Computed values

When a neutral F vacancy in CsSrF3 [R-3c] (30-atom cell, from the pure elements) is calculated with PBEsol, the formation energy is 6.24 eV.